r2SCAN meta-GGA gives the rock-salt TiN(001) / C11b MoSi2(110) junction (listed from the bottom up, matched at 12:6 surface cells, strained by up to 2%, each crystal's close-packed rows turned from the last one's by 3°) (remark: an idealized interface) a net QTAIM charge per unit area of the lower TiN of 1.3 e/nm² and a Bader net charge per unit area, upper MoSi2 of -1.3 e/nm².